DFT results

1. amorphous Ga-Zn oxide (Ga:Zn = 2:1), O atom (bonded to 2 Ga and 1 Zn at 1.83 to 1.98 Å), defect-free, quenched sample 6: r2SCAN meta-GGA (remark: such values missed their lab check; a learned potential made the glass) quadrupole coupling C_Q of ¹⁷O 6.40 MHz, field-gradient asymmetry η 0.31
2. Si, Pt$_{Si}$–Li$_{i}$ complex, charge 0, spin 1/2, about C1 symmetry, nucleus: Pt with 4 Si at 2.34 to 2.36 Å and 1 Li at 2.50 Å, part of the defect and with the most spin: DD-PBE0 on HSE06 geometries (remark: the ground state is unsure) net spin on the atom (in its Voronoi cell) 0.217 electrons
3. γ-InSe (R3m) with 3.12 at.% of the In sublattice occupied by Cd (5.3×10^20 cm^-3), bulk layered crystal, periodic array of neutral dopants, site beside 3 Se and 1 In (in its layer's lower half, along z), at the undoped r2SCAN+rVV10 lattice, site symmetry 3m: r2SCAN on r2SCAN+rVV10 geometries (remark: the same calculation in HSE06 missed its lab check; another form is close in energy, and other methods may prefer it) change from spin-orbit coupling in the optical effective mass (undoped host with as many holes in rigid bands) 1 %
4. In-Zn-O in the amorphous phase (In:Zn at. ratio 5:1), O atom (of a hydroxyl; neighbours In at 2.17 Å (which has 6 O), In at 2.25 Å (6 O), In at 2.25 Å (5 O); H at 0.987 Å; 0.99 Å from the defect) at interstitial H (charge +1; as a hydroxyl; nearest metals In at 2.6 Å, In at 2.7 Å, In at 2.7 Å, In at 2.8 Å and In at 2.8 Å): LAK ΔSCF on r2SCAN geometries (remark: a learned potential made the glass; without the cell's charged background, about 0.2 eV higher per unit of positive charge) core-level O 1s binding-energy shift (relative to its element's mean in the defect-free film) 1.77 eV
5. solid Hf(C9H16NO2)2(NEt2)2 (C9H16NO2 has SMILES COCCCN=C(C)C=C(C)[O-]), molecular crystal, SG C2/c, 2 f.u./primitive cell, hypothetical packing modeled on the Zr analog: r2SCAN+rVV10//rev-vdW-DF2 (remark: the same calculation in rev-vdW-DF2 missed its lab check on differences between like compounds) static sublimation energy (no vibrations) 169.9 kJ/mol, sublimation enthalpy at 298 K (estimated as the static energy minus 2RT) 164.9 kJ/mol
6. interstitial O near the interface of amorphous Al2O3 on amorphous In3GaZn2O8, 1.4 Å into the amorphous Al2O3 from interface 2, bonded to 1 Al + 2 O at charge +2, bonded to 3 Al + 1 In at charge -2, Fermi level at the VBM of amorphous In3GaZn2O8, against O2 molecules: HSE06 hybrid DFT (remark: one site in one model; not checked against measurements) formation energy (charge +2) 1.00 eV, formation energy (charge +1) 0.94 eV, formation energy (charge 0) 1.11 eV, formation energy (charge -1) 2.78 eV
7. Ga-Zn-O in the amorphous phase (Ga:Zn at. ratio 1:2), Zn atom (bonded to 4 O; 2.67 Å from the defect) at an O vacancy holding two H (charge 0; as two H on metals; the missing O was bonded to 1 Ga and 3 Zn; nearest metals Zn at 2.0 Å, Ga at 2.2 Å, Zn at 2.3 Å, Zn at 2.3 Å and Ga at 3.3 Å): LAK on r2SCAN geometries (remark: such values missed their lab check; a learned potential made the glass) quadrupole coupling C_Q of ⁶⁷Zn -16.2 MHz
8. a 2-atom Sn cluster on bare GaAs(110), lowest form found, unreacted with the surface: HSE06+D3(BJ)//r2SCAN+rVV10 (remark: the same calculation in r2SCAN+rVV10 missed its lab check) binding energy per atom against isolated adatoms (positive if bound) 0.29 eV, energy to detach one atom as an isolated adatom 0.57 eV, binding energy per atom against free atoms (positive if bound) 3.02 eV
9. unsupported 8-cation-layer Hf$_{0.5}$Zr$_{0.5}$O$_2$ (112) slab cleaved from the tetragonal P42/nmc phase, orientation given in the axes of a 3.6 × 3.6 × 5.2 Å cell, Hf planes alternating with Zr planes, 1 NH$_3$ per surface, in-plane cell area 37 Å²: r2SCAN+rVV10 (remark: not checked against measurements; it may have no barrier to the lower form; sensitive to the arrangement of H; only metastable) mean bond length of NH2 bound to 1 cation (at the face with the higher vacuum level) 2.07 Å, mean Bader charge of NH2 bound to 1 cation (at the face with the higher vacuum level) -0.58 e, mean bond length of O bound to 3 cations (at the face with the higher vacuum level) 2.10 Å, mean Bader charge of O bound to 3 cations (at the face with the higher vacuum level) -1.31 e, mean bond length of OH bound to 1 cation (at the face with the higher vacuum level) 1.94 Å, mean Bader charge of OH bound to 1 cation (at the face with the higher vacuum level) -0.65 e
10. SiI$_3$N(CH$_3$)$_2$(a) → SiI$_2$N(CH$_3$)$_2$(a) + I(a) on Ti$_5$Si$_3$(0001)-Si/Ti: harmonic transition-state theory on RPBE//rev-vdW-DF2 (remark: the program warned about an electronic state; it probably has a faster way to split; the saddle is mainly another motion than the bond's breaking) log10 of the forward rate constant in s⁻¹ (200 °C) 11.5, log10 of the forward rate constant in s⁻¹ (300 °C) 11.7, log10 of the forward rate constant in s⁻¹ (400 °C) 11.8, log10 of the backward rate constant in s⁻¹ (300 °C, per site at unit coverages) -19.0, log10 of the reaction probability per collision from the gas (300 °C) -6.4
11. the gas-phase silylation Co(CH2CHCH2)(CO)3 + SiHCl3 → Co(SiCl3)(CO)3 + CH3CHCH2: ωB97X-D3(BJ) (remark: an atom bridges the metal and another atom in the product) Co-Si distance (new bond in the first product) 2.15 Å, Co-Si Mayer bond order (new bond in the first product) 0.94, Hirshfeld charge on the Co in the first product -0.11 e
12. GaP, Si$_{Ga}$–Te$_{P}$ complex, charge +1, spin 1/2, about C3v symmetry, nucleus: Ga with 4 P at 2.36 to 2.37 Å, 7.74 Å from the atom with the most spin, mean of 6 alike: HSE06 hybrid DFT (remark: this charge is never the stable one; rough, as it's sensitive to the k-mesh; the isotropic part lacks core polarization) isotropic ⁶⁹Ga hyperfine coupling a 13.8 MHz, axial ⁶⁹Ga hyperfine coupling b (A∥ = a + 2b) 0.51 MHz
13. m-HfO$_2$, Sc$_{Hf}$–H$_{i}$ complex, charge-state-specific ground-state geometry: HSE06 hybrid DFT (remark: the pair may not be bound; it may have changed its form; not checked against measurements) change in formation energy at -2% biaxial strain in the (001) plane (charge -2, Fermi level at the valence band top) 252 meV
14. adsorbed NH$_2$NH on Rh(211) bearing 1.7 preadsorbed 1,1,1,5,5,5-hexafluoroacetylacetonate (hfac) groups per nm², 1.78 nm² cell, hfac: hexafluoroacetylacetonate: optB88-vdW//rev-vdW-DF2 (remark: the same calculation in rev-vdW-DF2 missed its lab check on clean surfaces; the layer rearranges into a higher form than its reference, and a lower one may exist; the layer has a lower arrangement that the search missed; the search may have missed a lower arrangement of the layer; the clean surface's cell may differ in width) change in adsorption energy from the clean surface (positive if weaker) -0.14 eV
15. clean α-quartz SiO$_2$(0001) terminated with Si–O–Si bridges, reaction ZrCp(NMe2)3 → Zr(C5H5)(NMe2)2* + NMe2* (dissociative adsorption), simulation cell of area 1.44 nm²: r2SCAN+rVV10 (remark: another bond may react more easily; may be largely strain) length of the new Zr-O bond in the product 2.05 Å, length of the new N-Si bond in the product 1.71 Å
16. gas-phase ligand exchange Sc(Me-amd)Cp2 + SiH2Cl2 → ScCp2Cl + SiH2ClN(C(CH3)(NCH3))(CH3), Me-amd: N,N'-dimethylacetamidinate: transition-state theory with Eckart tunneling on ωB97M-V//ωB97X-D3(BJ) (remark: not checked against measurements) log10 of the rate constant in cm³ molecule⁻¹ s⁻¹ (100 °C, high-pressure limit) -19.9, log10 of the rate constant in cm³ molecule⁻¹ s⁻¹ (200 °C, high-pressure limit) -19.4, log10 of the rate constant in cm³ molecule⁻¹ s⁻¹ (300 °C, high-pressure limit) -19.0, log10 of the rate constant in cm³ molecule⁻¹ s⁻¹ (400 °C, high-pressure limit) -18.8
17. reaction Mo(CH2CHCH2)Cp(CO)2* → Mo(cyclo[CCHCHCHCH])(CH2CHCH2)(CO)2* + H* on Mo(321) precovered with 1.8 (Cp) per nm², A = 1.67 nm²: RPBE//rev-vdW-DF2 (remark: the clean surface was searched harder than the layer) energy of the transition state less that on the clean surface, both relative to the gas 1.24 eV
18. hexagonal NbB$_2$ (P6/mmm), point defect F$_{i}$, at 1 bar F$_2$, assuming no compound formation: r2SCAN+rVV10 on rescaled r2SCAN geometries (remark: not checked against measurements; the real crystal is probably full of vacancies, unlike this ideal one) log10 of the solubility in F atoms per host atom (100 °C) -48.5, log10 of the solubility in F atoms per host atom (400 °C) -28.9, log10 of the solubility in F atoms per host atom (800 °C) -19.8
19. Si–N bond-breaking reaction between OH⁻ and SiF$_2$-NH in the Si3N4 model ring SiF$_2$NH(SiH$_2$NH) under aqueous conditions, 3 additional explicit H₂O, etchant at 1 mol L⁻¹, associative reaction path: LC-ωPBE-D3(BJ)/SMD//B3LYP-D4 (remark: this method missed its lab check) Gibbs energy of the reactant complex relative to the separated reactants (25 °C) 40.1 kJ/mol, Gibbs energy of the first transition state relative to the separated reactants (Si-O forms and H transfer, 25 °C) 42.8 kJ/mol, Gibbs energy of the intermediate relative to the separated reactants (adduct, 25 °C) -49.9 kJ/mol, Gibbs energy of the second transition state relative to the separated reactants (Si-N breaks and 2 H transfers, 25 °C) -45.4 kJ/mol, Gibbs energy of the product complex relative to the separated reactants (25 °C) -151.9 kJ/mol
20. hydroxylated ($\bar{1}$11) surface of monoclinic ZrO$_2$ with 4.5 bridging OH groups per nm², C atom (in C7H10NZr; bonded to H, 2 C and Zr; one of 5 alike) of the adsorbed product of the step O-Zr(C5H5)(NMe2)2* → O-Zr(C5H5)(NMeCH2)* + HNMe2 (earlier: ZrCp(NMe2)3 binds at O-H and loses NMe2 as HNMe2), coverage = 0.75/nm2: PBEsol ΔSCF on r2SCAN+rVV10 geometries (remark: not checked against measurements; the product may have lower forms) core-level C 1s binding-energy shift (relative to C bonded to H, 2 C and Zr in gaseous ZrCp(NMe2)3) -0.57 eV
21. one Zr atom filling a single Si vacancy 5.0 Å beneath the Ni/Si-terminated (010) facet of NiSi, lattice parameters b < a < c: rev-vdW-DF2 (remark: this method missed its lab check on pure metals) substitution energy (Zr taken from solid Zr, Si returned to solid Si) 0.93 eV
22. [Ag(C$_3$H$_3$N$_2$)$_2$]- (solvent: water), linear, singlet, ligand bound by 2 ring N; ligand, in any protonation state: pyrazole: B3LYP-D4/C-PCM with no outer waters highest harmonic wavenumber 3250 cm-1
23. (10$\bar{1}$0) surface of AlN with one NH$_2$ group on each outermost aluminum atom and one hydrogen atom on each outermost nitrogen atom, reaction N-H* + SiH2(NEt2)2 → N-SiH2(NEt2)* + HNEt2 (first ligand exchange), simulation cell of area 0.93 nm²: RPBE//r2SCAN+rVV10 (remark: r2SCAN+rVV10 missed its lab check on barriers; a higher saddle may lie on the way; crowded by its periodic images) activation barrier (from the adsorbed state) 1.48 eV, transition-state energy (relative to the separated reactants) 2.05 eV, reverse barrier (from the adsorbed products) 1.15 eV, overall barrier (largest rise from any state to a later one, desorption included) 2.05 eV
24. the reaction TaF* → Ta* + F* on Al-terminated Al3Ta(110) precovered with 8.6 F per nm², 1.4 nm² cell: RPBE//rev-vdW-DF2 (remark: the surface itself rearranges; the layer rearranges into a higher form than its reference, and a lower one may exist; the barrier may be too high, as the path starts above the reactants' lowest state; the saddle has no imaginary mode on a rigid slab) activation barrier from the adsorbed reactant 2.62 eV